Relaxed structures from a DFT study of atomic I adsorbed on Al-terminated θ-CuAl2(001) precovered with 6.2 C2H5 per nm²

They can include metastable forms and reference structures, such as a clean host or a free molecule. Learned potentials proposed many of the starting structures, and made any amorphous part.

A slab (Al64C18Cu24H45I), relaxed in rev-vdW-DF2 with the first 48 atoms held:
152
Lattice="12.0884 0 0 0 12.0884 0 0 0 25" pbc="T T F"
Al 3.979 0.957 6
Al 10.023 0.957 6
Al 0.957 2.065 6
Al 7.001 2.065 6
Al 5.088 3.979 6
Al 11.132 3.979 6
Al 2.065 5.088 6
Al 8.11 5.088 6
Al 3.979 7.001 6
Al 10.023 7.001 6
Al 0.957 8.11 6
Al 7.001 8.11 6
Al 5.088 10.023 6
Al 11.132 10.023 6
Al 2.065 11.132 6
Al 8.11 11.132 6
Cu 0 0 7.218
Cu 6.044 0 7.218
Cu 3.022 3.022 7.218
Cu 9.066 3.022 7.218
Cu 0 6.044 7.218
Cu 6.044 6.044 7.218
Cu 3.022 9.066 7.218
Cu 9.066 9.066 7.218
Al 2.065 0.957 8.435
Al 8.11 0.957 8.435
Al 5.088 2.065 8.435
Al 11.132 2.065 8.435
Al 0.957 3.979 8.435
Al 7.001 3.979 8.435
Al 3.979 5.088 8.435
Al 10.023 5.088 8.435
Al 2.065 7.001 8.435
Al 8.11 7.001 8.435
Al 5.088 8.11 8.435
Al 11.132 8.11 8.435
Al 0.957 10.023 8.435
Al 7.001 10.023 8.435
Al 3.979 11.132 8.435
Al 10.023 11.132 8.435
Cu 0 0 9.653
Cu 6.044 0 9.653
Cu 3.022 3.022 9.653
Cu 9.066 3.022 9.653
Cu 0 6.044 9.653
Cu 6.044 6.044 9.653
Cu 3.022 9.066 9.653
Cu 9.066 9.066 9.653
Al 0.883 2.102 10.739
Al 6.942 8.126 10.737
Al 3.957 0.924 10.754
Al 5.139 3.9 10.846
Al 2.094 5.143 10.752
Al 9.998 6.955 10.773
Al 11.177 9.985 10.814
Al 11.063 4.024 10.883
Al 8.081 5.013 10.861
Al 4.036 7.066 10.889
Al 1.026 8.09 10.896
Al 5.027 10.062 10.865
Al 2.045 11.055 10.898
Al 8.145 11.206 10.894
Al 10.065 1.021 10.962
Al 7.061 2.017 11.015
Cu 2.99 3.021 12.045
Cu 9.07 9.069 12.035
Cu 6.068 5.971 12.133
Cu 0.018 6.063 12.115
Cu 0.007 12.026 12.137
Cu 6.008 12.081 12.153
Cu 9.105 3.028 12.273
Cu 3.064 9.072 12.265
Al 3.761 5.227 12.935
Al 6.822 9.759 12.94
Al 2.127 0.827 12.966
Al 0.809 3.787 12.969
Al 8.281 6.99 13.007
Al 11.232 8.253 13.067
Al 10.053 11.043 13.217
Al 4.638 1.694 13.388
Al 8.127 0.92 13.466
Al 11.084 1.819 13.607
Al 7.515 4.525 13.617
Al 10.292 5.078 13.567
Al 1.852 7.13 13.569
Al 4.97 7.806 13.57
Al 1.122 10.098 13.623
Al 4.168 10.991 13.664
H 4.943 3.673 14.949
H 7.432 11.325 15.116
H 6.339 0.586 15.187
C 4.612 2.639 15.158
H 2.493 3.182 15.21
C 7.406 0.334 15.285
H 7.205 2.822 15.364
H 0.24 11.515 15.387
H 1.978 11.678 15.433
C 7.521 3.866 15.505
C 10.818 5.015 15.507
H 11.917 5.069 15.504
H 7.447 7.299 15.546
C 5.258 7.372 15.522
C 1.169 10.928 15.472
C 10.853 1.546 15.592
H 5.175 6.276 15.598
C 1.693 7.186 15.574
I 9.896 9.761 15.613
C 4.456 10.587 15.627
H 8.609 3.798 15.673
H 5.473 10.17 15.652
H 10.585 0.491 15.763
H 9.938 2.107 15.842
C 3.243 2.661 15.827
H 3.789 9.727 15.797
H 5.356 2.226 15.853
H 10.574 4.016 15.888
H 0.651 7.408 15.854
H 2.27 8.08 15.86
H 6.803 8.889 15.944
H 2.862 1.648 16.01
H 3.212 5.667 16.038
H 4.446 7.787 16.136
C 6.615 7.811 16.064
H 1.554 5.1 16.243
H 10.599 7.085 16.177
H 0.287 2.944 16.365
C 2.206 5.977 16.359
H 9.159 6.103 16.44
C 10.258 6.077 16.449
H 0.746 1.24 16.461
C 11.987 1.932 16.547
H 4.965 0.352 16.699
C 7.868 0.608 16.715
H 5.776 4.554 16.667
H 3.273 3.18 16.802
C 6.865 4.445 16.759
C 1.186 10.243 16.839
C 4.319 11.559 16.801
H 8.859 0.186 16.918
H 0.423 9.458 16.921
H 3.292 11.919 16.941
H 7.911 1.681 16.952
H 7.274 5.428 17.02
H 6.728 7.586 17.139
H 2.157 9.787 17.074
H 7.17 0.142 17.432
H 2.262 6.193 17.441
H 10.574 5.897 17.492
H 11.645 1.897 17.597
H 7.045 3.782 17.625
H 0.976 10.98 17.635
H 4.607 11.06 17.743

A slab (Al64C18Cu24H45I), relaxed in rev-vdW-DF2 with the first 48 atoms held:
152
Lattice="12.0884 0 0 0 12.0884 0 0 0 25" pbc="T T F"
Al 3.979 0.957 6
Al 10.023 0.957 6
Al 0.957 2.065 6
Al 7.001 2.065 6
Al 5.088 3.979 6
Al 11.132 3.979 6
Al 2.065 5.088 6
Al 8.11 5.088 6
Al 3.979 7.001 6
Al 10.023 7.001 6
Al 0.957 8.11 6
Al 7.001 8.11 6
Al 5.088 10.023 6
Al 11.132 10.023 6
Al 2.065 11.132 6
Al 8.11 11.132 6
Cu 0 0 7.218
Cu 6.044 0 7.218
Cu 3.022 3.022 7.218
Cu 9.066 3.022 7.218
Cu 0 6.044 7.218
Cu 6.044 6.044 7.218
Cu 3.022 9.066 7.218
Cu 9.066 9.066 7.218
Al 2.065 0.957 8.435
Al 8.11 0.957 8.435
Al 5.088 2.065 8.435
Al 11.132 2.065 8.435
Al 0.957 3.979 8.435
Al 7.001 3.979 8.435
Al 3.979 5.088 8.435
Al 10.023 5.088 8.435
Al 2.065 7.001 8.435
Al 8.11 7.001 8.435
Al 5.088 8.11 8.435
Al 11.132 8.11 8.435
Al 0.957 10.023 8.435
Al 7.001 10.023 8.435
Al 3.979 11.132 8.435
Al 10.023 11.132 8.435
Cu 0 0 9.653
Cu 6.044 0 9.653
Cu 3.022 3.022 9.653
Cu 9.066 3.022 9.653
Cu 0 6.044 9.653
Cu 6.044 6.044 9.653
Cu 3.022 9.066 9.653
Cu 9.066 9.066 9.653
Al 0.881 2.118 10.742
Al 2.112 5.157 10.719
Al 3.978 0.929 10.767
Al 5.154 3.907 10.849
Al 9.994 6.945 10.764
Al 6.942 8.14 10.844
Al 11.194 9.984 10.755
Al 10.041 1.024 10.935
Al 11.057 4.024 10.908
Al 8.068 5.013 10.868
Al 4.054 7.094 10.9
Al 1.034 8.086 10.902
Al 5.037 10.055 10.948
Al 2.058 11.078 10.872
Al 8.121 11.179 10.859
Al 7.06 2.012 11.059
Cu 3.015 3.02 12.029
Cu 9.091 9.056 12.018
Cu 0.026 6.069 12.105
Cu 0.008 12.073 12.093
Cu 6.068 5.995 12.16
Cu 6.048 12.068 12.208
Cu 9.084 3.035 12.284
Cu 3.023 9.085 12.264
Al 3.739 5.246 12.92
Al 2.127 0.828 12.956
Al 0.889 3.869 12.96
Al 8.318 6.966 13.032
Al 11.239 8.257 12.992
Al 9.985 11.138 13.042
Al 6.999 9.876 13.171
Al 4.646 1.704 13.386
Al 11.177 1.902 13.523
Al 10.28 5.04 13.539
Al 1.022 10.173 13.54
Al 8.147 0.927 13.575
Al 1.836 7.122 13.603
Al 4.922 7.891 13.595
Al 4.141 10.998 13.626
Al 7.441 4.451 13.672
H 4.958 3.602 15.077
C 4.49 2.606 15.168
H 2.451 3.416 15.152
H 6.583 0.268 15.33
H 6.304 6.855 15.329
C 7.398 1.006 15.44
H 6.905 1.988 15.445
H 11.944 5.001 15.421
H 4.709 6.144 15.374
C 10.84 1.686 15.488
C 10.855 5.157 15.466
C 5.237 7.111 15.457
H 10.771 7.355 15.531
C 0.989 10.672 15.493
H 1.223 11.748 15.54
H 9.974 2.353 15.631
C 1.76 7.316 15.609
I 8.094 9.344 15.59
C 4.414 10.572 15.574
H 10.881 10.758 15.602
H 10.448 0.675 15.664
C 3.084 2.729 15.737
C 7.616 4.444 15.697
H 3.782 9.678 15.702
H 5.445 10.197 15.666
H 2.569 1.757 15.759
H 8.459 3.745 15.835
H 8.066 5.449 15.775
H 2.504 8.111 15.787
H 5.106 2.046 15.879
H 0.795 7.752 15.901
H 1.801 10.158 16.025
H 10.455 4.32 16.053
H 3 5.592 16.19
C 10.552 6.477 16.169
C 11.746 10.396 16.185
H 11.579 9.319 16.338
H 0.319 2.966 16.356
C 11.904 2.006 16.538
H 1.28 5.367 16.504
C 2.084 6.115 16.501
H 9.493 6.564 16.451
H 0.593 1.231 16.579
H 5.702 4.816 16.733
C 4.153 11.536 16.734
H 3.152 11.986 16.702
H 4.887 0.264 16.759
C 8.067 0.796 16.801
H 3.098 3.112 16.774
H 8.738 12.014 16.821
C 6.649 4.28 16.872
C 5.04 7.676 16.863
H 5.682 8.546 17.047
H 8.651 1.671 17.117
H 6.41 3.228 17.072
H 11.146 6.598 17.092
H 4.005 7.977 17.07
H 11.683 10.882 17.175
H 11.455 2.06 17.547
H 7.3 0.622 17.577
H 2.231 6.425 17.55
H 5.309 6.913 17.615
H 4.238 11.003 17.698
H 7.116 4.681 17.788

A slab (Al64C18Cu24H45I), relaxed in rev-vdW-DF2 with the first 48 atoms held:
152
Lattice="12.0884 0 0 0 12.0884 0 0 0 25" pbc="T T F"
Al 3.979 0.957 6
Al 10.023 0.957 6
Al 0.957 2.065 6
Al 7.001 2.065 6
Al 5.088 3.979 6
Al 11.132 3.979 6
Al 2.065 5.088 6
Al 8.11 5.088 6
Al 3.979 7.001 6
Al 10.023 7.001 6
Al 0.957 8.11 6
Al 7.001 8.11 6
Al 5.088 10.023 6
Al 11.132 10.023 6
Al 2.065 11.132 6
Al 8.11 11.132 6
Cu 0 0 7.218
Cu 6.044 0 7.218
Cu 3.022 3.022 7.218
Cu 9.066 3.022 7.218
Cu 0 6.044 7.218
Cu 6.044 6.044 7.218
Cu 3.022 9.066 7.218
Cu 9.066 9.066 7.218
Al 2.065 0.957 8.435
Al 8.11 0.957 8.435
Al 5.088 2.065 8.435
Al 11.132 2.065 8.435
Al 0.957 3.979 8.435
Al 7.001 3.979 8.435
Al 3.979 5.088 8.435
Al 10.023 5.088 8.435
Al 2.065 7.001 8.435
Al 8.11 7.001 8.435
Al 5.088 8.11 8.435
Al 11.132 8.11 8.435
Al 0.957 10.023 8.435
Al 7.001 10.023 8.435
Al 3.979 11.132 8.435
Al 10.023 11.132 8.435
Cu 0 0 9.653
Cu 6.044 0 9.653
Cu 3.022 3.022 9.653
Cu 9.066 3.022 9.653
Cu 0 6.044 9.653
Cu 6.044 6.044 9.653
Cu 3.022 9.066 9.653
Cu 9.066 9.066 9.653
Al 0.876 2.126 10.744
Al 2.096 5.145 10.711
Al 11.205 9.976 10.747
Al 3.986 0.925 10.785
Al 5.152 3.908 10.845
Al 9.995 6.949 10.764
Al 8.15 11.203 10.76
Al 10.052 1.05 10.931
Al 11.052 4.028 10.92
Al 8.054 5.016 10.865
Al 4.042 7.072 10.858
Al 1.033 8.086 10.893
Al 6.939 8.156 10.857
Al 2.065 11.074 10.888
Al 5.056 10.057 11.006
Al 7.055 2.022 11.056
Cu 3.007 3.008 12.024
Cu 9.086 9.072 12.031
Cu 6.037 6.009 12.15
Cu 0.02 6.071 12.105
Cu 0.005 12.086 12.086
Cu 6.058 -0.001 12.23
Cu 9.073 3.049 12.287
Cu 3.023 9.076 12.256
Al 3.696 5.192 12.911
Al 2.11 0.847 12.955
Al 0.887 3.881 12.965
Al 8.312 6.944 12.974
Al 11.245 8.266 12.981
Al 10.005 11.201 13
Al 7.417 10.303 13.338
Al 4.628 1.726 13.408
Al 11.191 1.931 13.518
Al 10.267 5.049 13.546
Al 1.014 10.188 13.532
Al 8.145 1.026 13.61
Al 1.786 7.126 13.606
Al 4.634 7.665 13.599
Al 4.069 11.052 13.571
Al 7.401 4.457 13.665
C 4.422 2.547 15.226
H 2.344 3.243 15.157
H 4.853 3.563 15.171
H 6.424 7.22 15.273
H 6.608 0.389 15.39
H 6.864 2.119 15.425
H 5.087 6.103 15.363
C 5.333 7.179 15.433
C 7.396 1.16 15.471
C 10.805 1.707 15.472
H 11.896 5.123 15.468
C 10.802 5.223 15.482
H 10.635 7.418 15.511
H 5.354 10.019 15.477
C 4.357 10.483 15.467
C 0.978 10.678 15.488
H 10.387 0.705 15.641
H 9.949 2.392 15.591
C 1.701 7.227 15.618
H 3.659 9.637 15.575
H 10.868 10.778 15.564
H 1.224 11.751 15.552
C 7.541 4.522 15.692
H 7.893 5.567 15.74
H 2.544 1.605 15.799
C 3.003 2.604 15.768
I 8.033 9.568 15.782
H 5.045 1.989 15.932
H 8.444 3.908 15.852
H 0.692 7.521 15.935
H 2.348 8.082 15.877
H 1.775 10.149 16.026
H 10.431 4.378 16.078
H 3.146 5.627 16.055
C 10.419 6.542 16.151
C 11.722 10.403 16.155
H 1.464 5.143 16.269
H 11.549 9.325 16.29
H 0.26 2.975 16.391
C 2.159 5.985 16.388
H 9.347 6.598 16.385
H 0.53 1.237 16.604
C 11.842 2.013 16.552
H 5.015 0.079 16.706
C 4.237 11.392 16.691
H 3.262 11.897 16.75
C 8.05 1.038 16.849
H 2.974 3.007 16.796
H 5.627 4.801 16.764
C 5.022 7.685 16.839
H 8.726 0.176 16.928
C 6.599 4.304 16.878
H 3.95 7.812 17.035
H 5.512 8.645 17.041
H 8.623 1.935 17.121
H 6.404 3.243 17.075
H 10.965 6.697 17.098
H 11.645 10.877 17.15
H 11.367 2.056 17.548
H 2.234 6.182 17.472
H 7.274 0.905 17.625
H 5.406 6.969 17.587
H 4.354 10.807 17.62
H 7.064 4.717 17.791

A slab (Al64C18Cu24H45I), relaxed in rev-vdW-DF2 with the first 48 atoms held:
152
Lattice="12.0884 0 0 0 12.0884 0 0 0 25" pbc="T T F"
Al 3.979 0.957 6
Al 10.023 0.957 6
Al 0.957 2.065 6
Al 7.001 2.065 6
Al 5.088 3.979 6
Al 11.132 3.979 6
Al 2.065 5.088 6
Al 8.11 5.088 6
Al 3.979 7.001 6
Al 10.023 7.001 6
Al 0.957 8.11 6
Al 7.001 8.11 6
Al 5.088 10.023 6
Al 11.132 10.023 6
Al 2.065 11.132 6
Al 8.11 11.132 6
Cu 0 0 7.218
Cu 6.044 0 7.218
Cu 3.022 3.022 7.218
Cu 9.066 3.022 7.218
Cu 0 6.044 7.218
Cu 6.044 6.044 7.218
Cu 3.022 9.066 7.218
Cu 9.066 9.066 7.218
Al 2.065 0.957 8.435
Al 8.11 0.957 8.435
Al 5.088 2.065 8.435
Al 11.132 2.065 8.435
Al 0.957 3.979 8.435
Al 7.001 3.979 8.435
Al 3.979 5.088 8.435
Al 10.023 5.088 8.435
Al 2.065 7.001 8.435
Al 8.11 7.001 8.435
Al 5.088 8.11 8.435
Al 11.132 8.11 8.435
Al 0.957 10.023 8.435
Al 7.001 10.023 8.435
Al 3.979 11.132 8.435
Al 10.023 11.132 8.435
Cu 0 0 9.653
Cu 6.044 0 9.653
Cu 3.022 3.022 9.653
Cu 9.066 3.022 9.653
Cu 0 6.044 9.653
Cu 6.044 6.044 9.653
Cu 3.022 9.066 9.653
Cu 9.066 9.066 9.653
Al 3.95 0.915 10.737
Al 0.878 2.101 10.745
Al 2.096 5.147 10.742
Al 5.135 3.903 10.844
Al 10.006 6.957 10.768
Al 6.947 8.12 10.757
Al 11.175 9.993 10.814
Al 11.059 4.026 10.894
Al 8.086 5.019 10.856
Al 4.038 7.071 10.891
Al 1.027 8.093 10.892
Al 5.034 10.056 10.87
Al 2.04 11.056 10.897
Al 8.157 11.208 10.885
Al 10.065 1.026 10.974
Al 7.053 2.021 11.002
Cu 2.981 3.022 12.037
Cu 9.08 9.065 12.042
Cu 6.075 5.958 12.139
Cu 0.025 6.065 12.115
Cu 0.01 12.034 12.146
Cu 6.026 12.074 12.137
Cu 9.089 3.043 12.285
Cu 3.065 9.084 12.262
Al 3.757 5.232 12.928
Al 6.861 9.79 12.949
Al 2.156 0.82 12.967
Al 0.822 3.799 12.967
Al 8.305 6.943 12.985
Al 11.247 8.255 13.053
Al 10.05 11.046 13.237
Al 4.687 1.723 13.314
Al 8.113 0.972 13.459
Al 5.003 7.852 13.531
Al 11.084 1.837 13.597
Al 10.292 5.059 13.574
Al 1.862 7.135 13.563
Al 1.124 10.105 13.634
Al 7.441 4.441 13.652
Al 4.202 10.998 13.666
H 5.076 3.739 14.841
C 4.755 2.701 15.056
H 7.487 11.399 15.137
H 6.327 0.6 15.158
H 2.65 3.26 15.245
C 7.402 0.407 15.277
H 7.471 7.25 15.429
H 0.268 11.536 15.4
H 2.008 11.674 15.437
H 11.957 4.939 15.464
C 10.864 5.061 15.508
H 5.131 6.266 15.49
C 5.278 7.357 15.468
C 1.188 10.936 15.481
C 10.913 1.614 15.592
C 1.789 7.246 15.57
C 4.509 10.598 15.631
H 5.547 2.282 15.687
H 8.229 3.308 15.719
C 7.657 4.25 15.652
H 8.42 5.036 15.745
I 9.857 9.89 15.665
H 5.532 10.191 15.66
H 10.631 0.57 15.8
C 3.43 2.728 15.812
H 2.444 8.104 15.791
H 3.85 9.735 15.816
H 10.027 2.209 15.867
H 10.872 7.223 15.855
H 0.786 7.558 15.891
H 3.05 1.718 16.012
H 10.478 4.16 16.003
H 3.2 5.62 16.01
C 6.655 7.701 16.027
H 6.85 8.784 16.04
H 4.492 7.786 16.106
H 0.859 1.315 16.336
H 0.382 3.016 16.272
C 10.539 6.297 16.343
H 1.516 5.213 16.351
C 2.249 6.032 16.378
C 0.013 2.001 16.476
H 9.46 6.421 16.527
H 4.974 0.398 16.667
C 7.834 0.739 16.703
H 5.898 5.08 16.718
H 3.529 3.24 16.785
C 1.201 10.252 16.848
C 4.357 11.588 16.79
H 8.863 0.42 16.909
H 7.768 1.811 16.933
C 6.723 4.371 16.861
H 0.415 9.491 16.938
H 3.32 11.918 16.932
H 6.27 3.41 17.138
H 6.788 7.334 17.06
H 2.16 9.766 17.073
H 11.032 6.258 17.331
H 7.186 0.212 17.425
H 2.401 6.292 17.441
H 11.827 1.964 17.545
H 1.02 10.996 17.644
H 7.294 4.717 17.74
H 4.668 11.114 17.738

A slab (Al64C18Cu24H45I), relaxed in rev-vdW-DF2 with the first 48 atoms held:
152
Lattice="12.0884 0 0 0 12.0884 0 0 0 25" pbc="T T F"
Al 3.979 0.957 6
Al 10.023 0.957 6
Al 0.957 2.065 6
Al 7.001 2.065 6
Al 5.088 3.979 6
Al 11.132 3.979 6
Al 2.065 5.088 6
Al 8.11 5.088 6
Al 3.979 7.001 6
Al 10.023 7.001 6
Al 0.957 8.11 6
Al 7.001 8.11 6
Al 5.088 10.023 6
Al 11.132 10.023 6
Al 2.065 11.132 6
Al 8.11 11.132 6
Cu 0 0 7.218
Cu 6.044 0 7.218
Cu 3.022 3.022 7.218
Cu 9.066 3.022 7.218
Cu 0 6.044 7.218
Cu 6.044 6.044 7.218
Cu 3.022 9.066 7.218
Cu 9.066 9.066 7.218
Al 2.065 0.957 8.435
Al 8.11 0.957 8.435
Al 5.088 2.065 8.435
Al 11.132 2.065 8.435
Al 0.957 3.979 8.435
Al 7.001 3.979 8.435
Al 3.979 5.088 8.435
Al 10.023 5.088 8.435
Al 2.065 7.001 8.435
Al 8.11 7.001 8.435
Al 5.088 8.11 8.435
Al 11.132 8.11 8.435
Al 0.957 10.023 8.435
Al 7.001 10.023 8.435
Al 3.979 11.132 8.435
Al 10.023 11.132 8.435
Cu 0 0 9.653
Cu 6.044 0 9.653
Cu 3.022 3.022 9.653
Cu 9.066 3.022 9.653
Cu 0 6.044 9.653
Cu 6.044 6.044 9.653
Cu 3.022 9.066 9.653
Cu 9.066 9.066 9.653
Al 0.887 2.107 10.71
Al 3.963 0.939 10.772
Al 8.087 5.027 10.843
Al 2.095 5.148 10.76
Al 9.995 6.964 10.82
Al 6.948 8.135 10.789
Al 11.206 9.948 10.823
Al 8.112 11.196 10.812
Al 10.048 1.023 10.891
Al 5.141 3.932 10.851
Al 11.048 4.018 10.876
Al 4.038 7.08 10.898
Al 1.02 8.055 10.941
Al 5.018 10.061 10.882
Al 2.049 11.066 10.894
Al 7.038 2.044 11.018
Cu 9.058 9.073 12.039
Cu 3.02 3.038 12.053
Cu 6.082 6.038 12.135
Cu 12.063 6.013 12.146
Cu 0 12.055 12.086
Cu 5.993 0.023 12.175
Cu 9.095 2.998 12.264
Cu 3.01 9.072 12.264
Al 0.808 3.745 12.94
Al 3.782 5.25 12.945
Al 9.919 11.211 12.946
Al 2.086 0.857 12.964
Al 6.867 9.845 12.989
Al 8.329 7.016 13.162
Al 11.089 8.111 13.205
Al 8.011 0.939 13.495
Al 4.603 1.68 13.46
Al 0.943 10.012 13.495
Al 11.097 1.765 13.648
Al 7.488 4.521 13.561
Al 10.26 4.914 13.64
Al 1.823 7.107 13.581
Al 4.966 7.948 13.581
Al 4.23 10.917 13.608
H 4.742 3.598 15.141
H 6.332 6.795 15.187
H 11.456 10.867 15.167
C 4.495 2.53 15.285
H 2.328 2.845 15.29
C 0.455 10.718 15.333
H 0.865 11.743 15.318
H 6.957 2.938 15.42
H 11.876 4.146 15.413
H 11.609 5.87 15.426
C 5.333 7.213 15.422
H 7.512 10.509 15.422
C 7.646 0.611 15.459
C 7.44 3.919 15.464
C 11.079 4.905 15.495
H 6.566 0.73 15.622
C 10.83 1.566 15.646
H 8.512 3.691 15.594
H 4.693 6.328 15.555
C 1.83 7.128 15.6
I 9.571 8.072 15.614
C 3.863 10.723 15.577
H 2.846 11.144 15.607
H 3.72 9.638 15.704
H 9.139 11.11 15.732
H 10.387 0.573 15.809
H 10.013 2.28 15.835
H 3.03 5.281 15.771
H 2.533 7.941 15.848
C 3.115 2.398 15.921
C 8.075 11.317 15.929
H 5.259 2.137 15.97
H 0.85 7.463 15.973
H 2.837 1.346 16.088
H 8.146 1.379 16.063
C 2.245 5.837 16.313
H 1.397 5.147 16.42
H 0.621 1.007 16.634
H 0.353 2.75 16.588
H 6.09 8.862 16.639
C 11.933 1.781 16.686
C 6.938 4.678 16.688
H 5.848 4.813 16.675
C 5.436 7.983 16.732
C 0.64 10.101 16.717
H 4.691 0.29 16.751
H 7.392 5.675 16.78
H 0.065 9.171 16.828
H 5.685 10.917 16.787
C 4.654 11.282 16.758
H 3.065 2.909 16.9
C 10.432 4.804 16.875
H 1.69 9.871 16.946
H 9.634 5.544 17.01
H 7.919 11.172 17.013
H 10.004 3.813 17.079
H 4.459 8.33 17.099
H 2.636 6.039 17.326
H 5.865 7.343 17.523
H 0.278 10.795 17.495
H 7.187 4.12 17.609
H 11.513 1.742 17.706
H 11.183 4.993 17.662
H 4.181 10.986 17.712

A slab (Al64C18Cu24H45), relaxed in rev-vdW-DF2 with the first 48 atoms held:
151
Lattice="12.0884 0 0 0 12.0884 0 0 0 25" pbc="T T F"
Al 3.979 0.957 6
Al 10.023 0.957 6
Al 0.957 2.065 6
Al 7.001 2.065 6
Al 5.088 3.979 6
Al 11.132 3.979 6
Al 2.065 5.088 6
Al 8.11 5.088 6
Al 3.979 7.001 6
Al 10.023 7.001 6
Al 0.957 8.11 6
Al 7.001 8.11 6
Al 5.088 10.023 6
Al 11.132 10.023 6
Al 2.065 11.132 6
Al 8.11 11.132 6
Cu 0 0 7.218
Cu 6.044 0 7.218
Cu 3.022 3.022 7.218
Cu 9.066 3.022 7.218
Cu 0 6.044 7.218
Cu 6.044 6.044 7.218
Cu 3.022 9.066 7.218
Cu 9.066 9.066 7.218
Al 2.065 0.957 8.435
Al 8.11 0.957 8.435
Al 5.088 2.065 8.435
Al 11.132 2.065 8.435
Al 0.957 3.979 8.435
Al 7.001 3.979 8.435
Al 3.979 5.088 8.435
Al 10.023 5.088 8.435
Al 2.065 7.001 8.435
Al 8.11 7.001 8.435
Al 5.088 8.11 8.435
Al 11.132 8.11 8.435
Al 0.957 10.023 8.435
Al 7.001 10.023 8.435
Al 3.979 11.132 8.435
Al 10.023 11.132 8.435
Cu 0 0 9.653
Cu 6.044 0 9.653
Cu 3.022 3.022 9.653
Cu 9.066 3.022 9.653
Cu 0 6.044 9.653
Cu 6.044 6.044 9.653
Cu 3.022 9.066 9.653
Cu 9.066 9.066 9.653
Al 0.893 2.112 10.74
Al 2.105 5.144 10.742
Al 3.965 0.937 10.764
Al 9.996 6.94 10.758
Al 6.932 8.126 10.751
Al 11.206 9.976 10.759
Al 10.057 1.028 10.908
Al 5.137 3.909 10.852
Al 11.067 4.016 10.883
Al 8.072 5.003 10.86
Al 4.038 7.072 10.886
Al 1.038 8.075 10.906
Al 5.01 10.06 10.87
Al 2.058 11.082 10.881
Al 8.12 11.204 10.854
Al 7.04 2.021 11.037
Cu 0.022 0.005 12.091
Cu 3.008 3.027 12.051
Cu 6.067 5.973 12.145
Cu 0.037 6.05 12.111
Cu 9.059 9.077 12.078
Cu 5.997 12.071 12.162
Cu 9.087 3.006 12.274
Cu 3.026 9.083 12.266
Al 3.742 5.252 12.941
Al 6.803 9.775 12.935
Al 2.128 0.843 12.989
Al 0.839 3.805 12.969
Al 8.311 6.946 12.974
Al 11.229 8.229 12.972
Al 10.015 11.173 12.983
Al 4.663 1.698 13.379
Al 8.071 0.876 13.522
Al 10.322 5.004 13.546
Al 1.005 10.174 13.517
Al 11.065 1.851 13.569
Al 7.523 4.499 13.627
Al 1.853 7.164 13.606
Al 4.953 7.816 13.565
Al 4.12 10.975 13.654
H 5.117 3.646 14.919
C 4.708 2.643 15.142
H 7.493 11.211 15.111
H 2.646 3.362 15.206
C 7.411 0.21 15.335
H 6.327 0.402 15.318
H 7.335 2.813 15.445
C 7.597 3.879 15.537
C 10.816 5.226 15.489
H 11.91 5.339 15.478
C 5.325 7.427 15.517
H 7.513 7.452 15.474
H 10.674 10.504 15.494
C 0.793 10.611 15.478
C 10.893 1.624 15.562
H 5.293 6.33 15.605
C 1.703 7.264 15.619
H 10.256 7.352 15.581
C 4.318 10.574 15.628
H 0.913 11.702 15.556
H 8.688 3.879 15.689
H 10.664 0.569 15.765
H 5.428 2.175 15.827
H 9.979 2.178 15.833
C 3.353 2.787 15.825
H 3.69 9.678 15.764
H 5.352 10.228 15.766
H 0.659 7.475 15.897
H 2.274 8.163 15.907
H 6.81 9.017 15.892
H 2.891 1.813 16.02
C 6.678 7.93 16.018
H 10.613 4.31 16.063
H 3.243 5.776 16.103
H 1.619 10.168 16.051
C 11.548 10.191 16.1
H 0.335 3.078 16.192
C 10.18 6.429 16.185
H 4.514 7.814 16.151
H 11.475 9.1 16.207
H 1.594 5.166 16.256
H 0.828 1.392 16.359
C 12.058 2.072 16.447
C 2.223 6.057 16.402
H 9.111 6.266 16.373
H 4.655 0.364 16.714
C 7.949 0.446 16.746
H 5.83 4.499 16.699
C 3.99 11.578 16.733
H 2.956 11.944 16.672
H 3.437 3.312 16.793
C 6.926 4.476 16.774
H 8.967 0.053 16.873
H 7.977 1.512 17.017
H 7.261 5.502 16.971
H 6.832 7.712 17.09
H 11.407 10.631 17.104
H 10.657 6.642 17.158
H 11.772 2.089 17.514
H 2.245 6.258 17.488
H 7.309 12.027 17.489
H 7.171 3.88 17.67
H 4.104 11.111 17.727
